First-principles data

[r²SCAN+rVV10] trigonal LuCdAsSe [P3m1, trigonal], neutral vacant Se site (Va_Se): change in total cell magnetization due to one vacancy = 0.00 μB
[r²SCAN+U] orthorhombic K2TiCl4 [Pbam, orthorhombic], neutral vacant Ti site (Va_Ti): change in total cell magnetization due to one vacancy = 0.00 μB
[r²SCAN+U] SrVSi2O6 [C2/c], neutral Si vacancy: change in total cell magnetization due to one vacancy = 2 μB
[r2SCAN] ScMn2Co2Ni2Sb3 [I-4m2], neutral Co vacancy: change in total cell magnetization due to one vacancy = -2.61 μB
[PBE0] monoclinic CaMnSiO5 [C2/c, monoclinic], neutral vacant O site (Va_O): change in total cell magnetization due to one vacancy = 0.00 μB
[r2SCAN] tetragonal Ag3SnGe4P6 [I-42m, tetragonal], neutral vacant Ag site (Va_Ag): change in total cell magnetization due to one vacancy = 0.00 μB
[r2SCAN] tetragonal Ti7MoN8 [P4/mmm, tetragonal], neutral vacant N site (Va_N): change in total cell magnetization due to one vacancy = 0.00 μB
[HSE06] trigonal Sc2GaSiSe4 [P-3m1, trigonal], neutral vacant Se site (Va_Se): change in total cell magnetization due to one vacancy = 0.00 μB